{"compound": "Ba₆IrO₂", "space_group": "C2/m, monoclinic", "method": "r²SCAN+rVV10", "remark": "metallic, and in good metals electrons carry most of the heat", "bulk over shear modulus": 1.74, "longitudinal sound speed [km/s]": 2.10, "transverse sound speed [km/s]": 1.20, "mean sound speed [km/s]": 1.33, "Debye temperature [K]": 113, "minimum lattice thermal conductivity [W/(m K)]": 0.20}
{"compound": "RbK4Ag3F12", "space_group": "Im-3", "method": "r2SCAN", "site moments (Ag) [μB]": 0.36, "site moments (F) [μB]": 0.07}
{"compound": "TlMn3S6", "space_group": "P-3m1", "method": "r²SCAN+rVV10", "colour CIELAB (L*)": 70, "colour CIELAB (a*)": 4, "colour CIELAB (b*)": 1, "colour CIELAB (C*)": 4}
{"compound": "KCrGeS3", "space_group": "P21/m", "method": "r2SCAN", "mean electron effective mass [electron masses]": 1.10}
{"compound": "LiMn₂F₆", "space_group": "C2, monoclinic", "method": "r²SCAN+U", "nearest neighbours (Mn–F) [Å]": 1.87, "nearest neighbours (Li–F) [Å]": 1.94}
{"compound": "Mg2Ga9Sn", "space_group": "P4/mmm", "method": "r2SCAN", "mean Bader basin volume (Mg) [Å³]": 6.3, "mean Bader basin volume (Ga) [Å³]": 21.0, "mean Bader basin volume (Sn) [Å³]": 23.2}
{"compound": "AgNbS2", "space_group": "P63/mmc", "method": "r2SCAN", "interband ε2 (0.5 eV)": 0.01, "interband ε2 (0.75 eV)": 3.0, "interband ε2 (1 eV)": 11, "interband ε2 (1.25 eV)": 10, "interband ε2 (1.5 eV)": 11, "interband ε2 (2 eV)": 13}
{"compound": "CdSb₂", "space_group": "P4₃2₁2, tetragonal", "method": "r²SCAN+rVV10", "hole mass (in the ab plane) [m_e]": 0.65, "hole mass (along c) [m_e]": 0.37}
{"compound": "SrCd3(CO3)4", "space_group": "R32", "method": "r2SCAN", "theoretical least direct gap [eV]": 4.29}
{"compound": "C₄N₅S₃Cl₃", "space_group": "P2₁/m, monoclinic", "method": "r²SCAN+rVV10", "electron density of states mass [m_e]": 5.6, "effective density of conduction states at 300 K [per cm³]": 3.3e+20, "distance to the next conduction band [eV]": 0.13, "hole mass [m_e]": 1.9, "hole density of states mass [m_e]": 2.3, "effective density of valence states at 300 K [per cm³]": 8.5e+19}
{"compound": "YPdGa2", "space_group": "Cmcm", "method": "r2SCAN", "colour CIELAB (L*)": 77, "colour CIELAB (a*)": 0.00, "colour CIELAB (b*)": 4, "colour CIELAB (C*)": 4}
{"compound": "CsCr(NH3)6(ClO4)2Cl2", "space_group": "R-3", "method": "r²SCAN+U+rVV10", "site moments (Cr) [μB]": 2.55}
{"compound": "Sr₂ZnAl₇", "space_group": "P-4m2, tetragonal", "method": "r2SCAN", "electrons per atom (filled shells, Zn 3d)": 10, "band centre from the Fermi level (filled shells, Zn 3d) [eV]": -7.56, "electrons per atom (filled shells, Al 3p)": 2.5, "band centre from the Fermi level (filled shells, Al 3p) [eV]": -2.96}
{"compound": "Li3TlTiSe4", "space_group": "P-43m", "method": "r²SCAN+rVV10", "theoretical band gap [eV]": 2.5}
{"compound": "Ca₄Ir", "space_group": "I4₁/amd, tetragonal", "method": "r2SCAN", "volume [Å³ per atom]": 34}
{"compound": "Sr2Rh3Ga5", "space_group": "Ibam", "method": "r2SCAN", "absorption of a small sphere in water (400 to 700 nm) [μm²/μm³]": 23, "absorption of a small sphere in water (700 to 1350 nm) [μm²/μm³]": 5.4}